Calculated properties

an extra Ir atom in amorphous W50Si20N30, relaxed from the largest voids, mean over sites / r2SCAN (remark: not checked against measurements; a learned potential made the glass) / solution energy relative to bulk Ir 0.43 eV
WN [Pm-3m], Ar trapped at a vacancy of W, Ar next to 3 W and 7 N, host N displaced off the lattice sites, including the vacancy's formation, Ar taken from Ar gas, removed W referred to the pure element / r2SCAN+rVV10 on rescaled r2SCAN geometries (remark: not checked against measurements) / E<sub>sol</sub> (no ZPE) 7.44 eV / heat of solution with the ZPE correction calculated in r2SCAN 7.49 eV
IrSi [Pnma, no. 62], Br interstitial (Br<sub>i</sub>), preferred site, Br from HBr with H<sub>2</sub> evolution / r2SCAN+rVV10 on rescaled r2SCAN geometries (remark: not checked against measurements; the lowest interstitial has a host atom off its site, which may take a high barrier to reach; the small cell strains the interstitial, raising its energy) / E<sub>sol</sub> (no ZPE) 6.26 eV / heat of solution with the ZPE correction calculated in r2SCAN 6.27 eV
Al<sub>3</sub>Ru<sub>2</sub> [I4/mmm, no. 139], Pd-on-Al substitution (Pd<sub>Al</sub>), most stable of the symmetry-inequivalent sites, chemical-potential limits from the pure elements or the onset of spontaneous vacancies, other compounds neglected / optB86b-vdW on r2SCAN geometries (remark: not checked against measurements) / dissolution energy of Pd from bulk Pd (Ru-rich) 0.42 eV / dissolution energy of Pd from bulk Pd (Al-rich) 1.53 eV
single Bi atom inserted into an amorphous SiN:H network with 20 at.% H, q = 0, ensemble mean over amorphous models, lowest-energy site in each / DD-PBE0 on r2SCAN geometries (remark: not checked against measurements; the glass is a bond-switching model) / solution energy relative to a free Bi atom -0.07 eV
an extra Rh atom in organosilicate glass (SiCOH) with one methyl group to three Si, charge +2, Fermi level at mid-gap, mean over cells' lowest sites / HSE06 on r2SCAN geometries (remark: not checked against measurements; the glass is a bond-switching model) / solution energy relative to a free Rh atom 1.11 eV
NbSi<sub>2</sub> [P6<sub>2</sub>22, no. 180], Hf-on-Nb substitution (Hf<sub>Nb</sub>) / RPBE on r2SCAN geometries (remark: not checked against measurements) / Hf impurity formation energy, referenced to bulk Hf and bulk Nb 0.23 eV
ZrSi2 [Cmcm], Ge on Si's site, the lowest of the inequivalent sites / RPBE on r2SCAN geometries (remark: not checked against measurements) / Ge impurity formation energy, referenced to bulk Ge and bulk Si 0.12 eV
NV [P-6m2, no. 187], Cl at a vacancy trap on the V sublattice, Cl with 6 N and 3 V neighbors, incl. vacancy formation, μ_Cl from HCl with H<sub>2</sub> released, μ_V from pure V / r2SCAN (remark: not checked against measurements) / E<sub>sol</sub> (no ZPE) 10.62 eV / dissolution energy including zero-point vibrational energy 10.62 eV
Os [P6<sub>3</sub>/mmc, no. 194], substitutional Cr (Cr<sub>Os</sub>) / RPBE on r2SCAN geometries (remark: not checked against measurements) / solution energy of Cr relative to bulk Cr -0.21 eV
MoP [P-6m2], V on Mo's site / RPBE on r2SCAN geometries (remark: not checked against measurements) / V impurity formation energy, referenced to bulk V and bulk Mo -0.33 eV
NNb<sub>2</sub> [P-31m, no. 162], Sb interstitial (Sb<sub>i</sub>) / optB86b-vdW on r2SCAN geometries (remark: not checked against measurements; a lower, disordered structure isn't counted; it pushes an atom of N off its site) / solution energy of Sb relative to bulk Sb 7.94 eV